Computed values

Compound	Symmetry	Case	Theory	Result
ScBi3S6	P21/m, monoclinic	(001) slab	r²SCAN	surface energy 0.31 J/m2
Sc4SbS2	Cmcm, orthorhombic	-	r²SCAN	ratio of the two largest principal plasma energies (smaller/larger) 0.85; total solar absorptance of a smooth, flat surface 50 %; luminous transmittance in daylight (10 nm film) 40 %; plasmonic FOM (−Re ε/Im ε) at 633 nm 0.00; spectral reflectance at 633 nm 46 %; 633 nm reflectivity contrast between light polarizations 1 points
Ru2Si	Pnma, orthorhombic	-	r2SCAN, from the optical spectrum	plasma frequency ωp of the free electrons 3.61 eV
Sn3SrSe4	R-3m, rhombohedral	-	optB86b-vdW	net spin moment 0.00 Bohr magnetons per atom
HgCa3O4	Pmmn, orthorhombic	-	r2SCAN+rVV10	cell volume per atom 16.2 Å³ per atom
GaCoMn	I4mm, tetragonal	-	r2SCAN+DMFT at 600 K with a fixed double counting, paramagnetic, with an assumed rate for phonons	DMFT resistivity at 600 K 164 μΩ·cm; thermopower at 600 K from DMFT -15.6 uV/K
AuRhBa2	P63/mmc, hexagonal	-	r2SCAN+rVV10	net spin moment 0.00 Bohr magnetons per atom
Al2AsP	P-4m2, tetragonal	-	r²SCAN	lattice thermal conductivity along the a axis at 300 K from the Boltzmann transport equation with r2SCAN 69.47 W/m-K; lattice contribution to the thermal conductivity along b at 300 K (Boltzmann transport, r2SCAN meta-GGA) 69.47 W/m-K; lattice contribution to the c-axis thermal conductivity at 300 K from Boltzmann transport theory at the r2SCAN level 54.16 W/m-K; phonon MFP at 50% of cumulative κL at 300 K from the Boltzmann transport equation with r2SCAN 437.3 nm; Tr(κL)/3 of the isotopically pure material at 300 K (BTE, r2SCAN functional) 64.36 W/m-K; proportion of heat-carrying phonon scattering due to four-phonon interactions in an r2SCAN BTE calculation at 300 K 7.6 %